First-principles data

We ran HSE06 on r²SCAN+rVV10 geometries on a free-standing (100) film of 6 cation layers cut from non-polar orthorhombic (Pbcn) Hf0.5Zr0.5O2 (indexed on a 4.9 × 5.7 × 5.2 Å cell, Hf and Zr in alternate planes, with 2 H2O taken up on each face per 30 Å² cell) (remark: not checked against measurements) and found that its formation energy relative to monoclinic P21/c bulk and gas-phase H₂O at 0 K is 85.0 meV per cation and its parent bulk phase energy with the monoclinic (P21/c) bulk set to zero is 84.1 meV per cation. When a slab model of the orthorhombic Pca21 HfO₂ (110) surface (free-standing, 8 cation layers) (c as the polar axis, uptake of 1 H₂O per surface in a 36 Å² cell) is calculated with r²SCAN on r²SCAN+rVV10 geometries (remark: not checked against measurements), the formation energy relative to monoclinic P21/c bulk and gas-phase H₂O at 0 K is 295.5 meV per cation and the parent bulk phase energy with the monoclinic (P21/c) bulk set to zero is 61.7 meV per cation.